Computed values

## GaP in F-43m, recoiling Ga atom, bonded to 4 P, 144-atom cell at 0 K, kicked about 3° off [-1-1-1], 68° from pointing at a bonded neighbour, on a line that passes 2.1 Å from the P atom 4.0 Å ahead, one trajectory after a recoil of 9.95 eV
r²SCAN results
remark: not checked against measurements
total formation energy of the relaxed residual defects: 6.43 eV